{"compound": "diamond cubic Si", "space_group": "Fd-3m", "system": "Te on Si's site next to a vacancy of Si, net spin 2 μB at charge 0 and 1 μB at charge -1", "method": "HSE06 + one-dimensional multiphonon theory", "remark": "the spin is unsure; from an extrapolated curve; such values missed their lab check badly, and real capture can be far faster", "direct multiphonon capture cross-section at 300 K (electron capture at charge 0) [cm²]": 2.5e-15, "direct multiphonon capture cross-section at 150 K (electron capture at charge 0) [cm²]": 4.5e-15, "direct multiphonon capture cross-section at 450 K (electron capture at charge 0) [cm²]": 1.7e-15, "direct multiphonon capture coefficient at 300 K (electron capture at charge 0) [cm³/s]": 5.2e-08, "activation energy of the capture cross-section near 300 K (electron capture at charge 0) [eV]": -0.02}
{"compound": "methylated a-SiO2 (SiOCH model, 2.8 Si-CH3/nm², 1.4 OH/nm²) after the reaction O-H* + MoOF4 → O-MoOF3* + HF", "system": "reaction MoOF3* + H2 → MoHF3(OH)*, lateral cell area: 1.45 nm²", "method": "rev-vdW-DF2//r2SCAN+rVV10", "remark": "not checked against measurements; one patch of a glass that a learned potential made; the adsorbed and transition states count from slightly different forms of the surface; the reference surface relaxed to a lower form; the slab may have a lower form", "activation barrier (from the adsorbed state) [eV]": 2.15}
{"compound": "a single Cu adatom on Ru(0001) under 3% of biaxial tension", "method": "r2SCAN+rVV10", "remark": "this method missed its lab check on metal adatoms", "adsorption energy from the free atom (negative if bound) [eV]": -3.700}
{"compound": "reduced-density amorphous InGaZnO4 (ρ = 4.75 g cm⁻³)", "system": "Zn atom (neighbours O at 1.85, 1.85 and 2.09 Å; H at 1.68 Å; nearest metal Ga at 3.10 Å; 1.68 Å from the defect) at interstitial H (charge 0; as H on metal; nearest metals Zn at 1.7 Å, Ga at 2.0 Å, Zn at 3.3 Å, Zn at 3.7 Å and In at 3.7 Å)", "method": "HSE06 on r2SCAN geometries", "remark": "a learned potential made the glass; the structure isn't a minimum in HSE06; the isotropic part lacks core polarization; this form is never the stable one in HSE06", "isotropic ⁶⁷Zn hyperfine coupling [MHz]": -91.0, "principal ⁶⁷Zn hyperfine value (smallest in size) [MHz]": -78.0, "principal ⁶⁷Zn hyperfine value (middle in size) [MHz]": -81.0, "principal ⁶⁷Zn hyperfine value (largest in size) [MHz]": -114}
{"compound": "Si4O5N2 on a Si(001) substrate", "system": "Si dangling bond (backed by three Si, a centre of the Pb family) near the interface, distance from interface 1 into the Si: 0.9 Å", "method": "TASK", "remark": "one site in one model; shallow levels aren't counted", "stable charge with the Fermi level at the VBM of Si [e]": 0.00, "stable charge with the Fermi level at the CBM of Si [e]": -1}
{"compound": "gaseous Hf(NMe2)3(OEt)", "system": "name: tris(dimethylamido)(ethoxo)hafnium", "method": "binary-encounter-Bethe (BEB) theory on Hartree-Fock orbitals with an ωB97M-V threshold", "remark": "not checked against measurements; Hartree-Fock's electronic state may differ from DFT's", "total electron-impact ionization cross section at 8 eV [Å²]": 0.0594, "total electron-impact ionization cross section at 10 eV [Å²]": 0.717, "total electron-impact ionization cross section at 12 eV [Å²]": 1.76, "total electron-impact ionization cross section at 15 eV [Å²]": 4.44, "total electron-impact ionization cross section at 20 eV [Å²]": 11.4, "total electron-impact ionization cross section at 30 eV [Å²]": 22.2}
{"compound": "dissociation of adsorbed RhF into adsorbed Rh and adsorbed F on Si-terminated RhSi(011) with the MnP structure (b < a < c setting)", "method": "harmonic transition-state theory on r2SCAN+rVV10//rev-vdW-DF2", "remark": "the same calculation in rev-vdW-DF2 missed its lab check on barriers", "log10 of the backward rate constant in s⁻¹ (300 °C, per site at unit coverages)": 3.2}
{"compound": "Mo(NH2)F2 adsorbed on the Mo/N-terminated (001) surface of β-Mo2N", "method": "rev-vdW-DF2", "net Bader charge on the adsorbate [e]": -0.63, "work function change on adsorption (one adsorbate per 1.08 nm²) [eV]": 0.61, "highest harmonic wavenumber of the adsorbate [cm-1]": 3410}
{"compound": "the gas-phase dissociation MoSF → MoF + S", "method": "B2GP-PLYP-D3(BJ)//ωB97X-D3(BJ)", "remark": "not checked against measurements", "bond dissociation energy at 0 K [eV]": 4.67}
{"compound": "the gas-phase reaction Pd(tfac)2 → Pd(tfac) + tfac", "system": "tfac: trifluoroacetylacetonato", "method": "PBE0-D3(BJ)", "remark": "not checked against measurements", "bond dissociation enthalpy at 298 K [kJ/mol]": 335.3, "reaction entropy at 298 K and 1 bar [J/(mol K)]": 237}
{"compound": "amorphous Si2N2O with 1.7 NH2, 3.4 OH and 3.4 NH per nm²", "system": "reaction O-H* + Ge2H6 → O-GeH3* + GeH4, 1.18 nm² cell", "method": "r2SCAN+rVV10", "remark": "its edge-sharing tetrahedra may be unusually reactive; one patch of a glass that a learned potential made; the slab has a lower form", "length of the new Ge-O bond in the product [Å]": 1.77}
{"compound": "α-AlF3(01-12) at its fivefold-coordinated site", "system": "reaction Al(NH2)2* + F* → Al vacancy + AlF(NH2)2(g) at a top Al atom (originally bonded to 5 F), lateral cell area of 1.92 nm²", "method": "r2SCAN+rVV10", "remark": "not checked against measurements", "desorption energy of the etch product [eV]": 6.10}
{"compound": "HfZrO4", "space_group": "Pc", "system": "F on O's site next to a vacancy of O, polar orthorhombic phase, Hf and Zr in alternate (001) planes, charge -3, on the O site with 2 Hf at 2.04 to 2.13 Å and 1 Zr at 2.17 Å and the O site with 2 Zr at 2.04 to 2.16 Å and 1 Hf at 2.13 Å, atom: Zr with 5 O at 2.21 to 2.75 Å, 1 F at 2.23 Å and 1 Zr at 3.04 Å, 1.7 Å from the defect", "method": "r2SCAN", "Bader charge of Zr (ground state) [e]": 1.37, "change in the Bader charge of Zr (from the perfect crystal) [e]": -1.30}
{"compound": "tantalum monoarsenide", "space_group": "#109", "system": "freestanding 1.17-nm-thick (001)-oriented thin film, thickness: 8 atomic layers, surfaces: nonequivalent, top termination: Ta", "method": "RPBE on rescaled r2SCAN geometries", "remark": "a lower magnetic state may have been missed", "density of states at the Fermi level [states/(eV atom)]": 0.484}
{"compound": "surface reaction SiCl2_ads → SiCl_ads + Cl_ads on CoSi(100), Co/Si termination", "method": "rev-vdW-DF2", "remark": "not checked against measurements", "reaction energy (each species adsorbed separately) [eV]": -0.06}
{"compound": "gas-phase protolysis Ni(CH2CHCH2)Cp + N2H4 → Ni(CH2CHCH2)(NH2NH) + CpH", "method": "ωB97M-V//ωB97X-D3(BJ)", "remark": "this method missed its lab check on activation energies", "activation enthalpy at 298 K (from separated reactants, singlet path) [kJ/mol]": 107.4}
{"compound": "gaseous RuI(CO)4⁺", "system": "cation of: tetracarbonyliodoruthenium", "method": "ωB97M-V//ωB97X-D3(BJ)", "ground-state spin multiplicity": 1}
{"compound": "corundum (aluminum(III) oxide)", "system": "zinc at an interstitial site (Zn_i), q = +2, n_def = 1 × 10²⁰ cm⁻³, no scattering by free carriers", "method": "r2SCAN + T-matrix and Boltzmann transport", "remark": "this method missed its lab check on dopants that give free carriers; the defect's scattering is probably a little low", "mean phonon-defect scattering rate (2 THz) [ns⁻¹]": 1.5, "mean phonon-defect scattering rate (3 THz) [ns⁻¹]": 8.9, "mean phonon-defect scattering rate (4 THz) [ns⁻¹]": 89, "mean phonon-defect scattering rate (6 THz) [ns⁻¹]": 170, "mean phonon-defect scattering rate (8 THz) [ns⁻¹]": 190, "mean phonon-defect scattering rate (12 THz) [ns⁻¹]": 190}
{"compound": "Ca on the Ga site at the 180° domain boundary on the (10-10) plane in wurtzite GaN", "system": "zigzag inversion domain wall IDB*, defect charge -1, one defect in every 99 Å² of wall plane, wall held planar throughout its motion", "method": "LDA on r2SCAN+rVV10 geometries", "remark": "not checked against measurements", "barrier for the same area of wall without the defect [eV]": 3.459}
{"compound": "MgCl2(s)", "space_group": "R-3m", "system": "etch reaction MgCl2(s) + HNMe2(g) → MgCl(NMe2)(g) + HCl(g)", "method": "r2SCAN+rVV10", "overall reaction energy per atom removed [eV]": 4.35}
{"compound": "reaction Ni(CH3CH(CH2)CH3)(tmeda)Cl* → Ni(tmeda)Cl* + CH3CH(CH2)CH3* on Al/Ni-terminated NiAl(110)", "system": "tmeda: tetramethylethylenediamine", "method": "harmonic transition-state theory on optB88-vdW//rev-vdW-DF2", "remark": "the same calculation in rev-vdW-DF2 missed its lab check on barriers", "log10 of the forward rate constant in s⁻¹ (200 °C)": 1.2, "log10 of the forward rate constant in s⁻¹ (300 °C)": 3.3, "log10 of the forward rate constant in s⁻¹ (400 °C)": 4.8, "log10 of the backward rate constant in s⁻¹ (300 °C, per site at unit coverages)": -3.7}
{"compound": "Ga–P bond scission in Ga(OH)2(H2O)-PH2, a molecular model of GaP, via acidic hydrolysis with H3O⁺ in water", "system": "4 additional explicit water molecules, 1 M etchant, hydrolysis", "method": "ωB97M-V/C-PCM//B3LYP-D4", "remark": "this method missed its lab check; the metal has fewer neighbors than in many solids, so may react far more easily than its film; the metal may hold too few waters; ωB97M-V's barriers on metals are below measured ones", "Gibbs energy barrier at 25 °C (largest rise from the reactants or any minimum reached first) [kJ/mol]": 67.7, "log10 of the Eyring rate per bond in s⁻¹ (25 °C, 1 mol/L of etchant)": 0.9}
{"compound": "C–Ru pair (neutral atoms, isolated)", "system": "lowest-lying state found, classical elastic scattering, repulsive part of the interaction, Ru initially at rest, vs. C lab kinetic energy", "method": "scalar-relativistic r2SCAN", "remark": "not checked against measurements", "nuclear stopping cross section (at 112 eV) [eV Å²]": 48.8, "nuclear stopping cross section (at 336 eV) [eV Å²]": 91.0, "nuclear stopping cross section (at 1119 eV) [eV Å²]": 146, "nuclear stopping cross section (at 3357 eV) [eV Å²]": 193}
{"compound": "hafnium metal", "space_group": "#194", "system": "glide on (11-22) with slip vector 1/3[-1-123]", "method": "RPBE on r2SCAN geometries", "remark": "not checked against measurements", "unstable stacking fault energy (relaxed only along the normal) [mJ/m²]": 1174}